Computed values

[DFT-PBEsol] rhombohedral MgGeTi2O6 [R3] (remark: doubtful: it includes the strain energy of another functional's geometry): energy of mixing from GeTiO3 and MgTiO3 in the R-3 structure = 34.75 meV/atom